When Pb substituting for P (next to 3 P) in P2Se (P21/m) (1 in 16) is calculated with HSE06+D3(BJ), the theoretical widest gap near the Fermi level is 0.432 eV and the theoretical gap between filled and empty levels is 0.000 eV. We ran HSE12s on a (100)-oriented tetragonal Ti3CN2 surface (P4/nmm, No. 129) (t_film = 7.5 Å) and found that its theoretical band gap is 0.0 eV. We ran EV93 on a neutral P vacancy (site 6 of 6) in Ga3Al5P8 (Amm2) (32-atom cell) and found that its largest spin moment on one atom is 0.046 μB. We ran r2SCAN+SOC on CaY2As2 (P4/mbm) and found that its theoretical band gap is 0.0 eV. We ran hybrid DFT (HSE06) on Mn at the Zr position (MnZr) (site 1 of 2) in orthorhombic Zr3NbC4 (Cmmm, No. 65) (1 of 12 replaced) and found that its density of states within about 0.4 eV of the Fermi level is 0.202 states/eV per atom, its spin polarisation near the Fermi level is 19.83 %, its net spin moment of the cell is 3.774 μB and its largest spin moment on one atom is 3.825 μB. When monoclinic niobium oxytriiodide (NbOI3) (C2, No. 5) is calculated with PBEsol+DMFT, the largest lasting moment of a d shell in the paramagnet is 0.015 μB and the largest instantaneous moment of a d shell is 1.564 μB. When the (11-20) surface of ScIn2AlN4 (R3m) (6.3 Å film) is calculated with DFT-PBEsol, the work function is 4.6 eV. We ran r2SCAN+D3(BJ)-ATM on Sb at the P position (Sb_{P}) in a sheet of AgP2VS6 (1 of 4 replaced) (remark: not the ground state; doubtful) and found that its ionization energy is 6.2 eV.